Formula; Symmetry; Method; Bulk modulus K [GPa]; experimental value
Ta2CSi; Pmc21; PET-MAD-S 1.6 (machine-learned potential); 182; -
zincblende gallium phosphide; F-43m, cubic; AFQMC; 98; bulk modulus 91.43 GPa
TaMo7; P4/mmm, tetragonal; PBEsol; 271; -
ZrTiPdIn; P4mm, tetragonal; MACE-MPA-0 (machine-learned potential); 106; -
CsRbAg2BrCl3; Cm, monoclinic; PET-MAD-S 1.6 (machine-learned potential); 18; -
Mg2La4TlGaN2; I4/mmm; PBEsol; 74; -
AgCuBr6; R-3; LDA; 30; -
Li2MgSiSe4; I-4, tetragonal; PBEsol; 36; -
MgCd2Bi2; P-3m1, trigonal; MACE-MPA-0 (machine-learned potential); 36; -
CaYSeS; R3m, rhombohedral; HSE06; 72; -
PbAu2ZnGa; P3m1, trigonal; PBEsol; 69; -
BaSr3Ag4P2As2; Cm; PBEsol; 58; -
Na2Ga2Se3Te; C2; PET-OMat-S (machine-learned potential); 26; -
WS2O; P6/mmm, hexagonal; PBEsol; 103; -
LaNiBi; P6_3/mmc, hexagonal; PBEsol; 80; -
ScRh3C; Pm-3m; r2SCAN; 231; -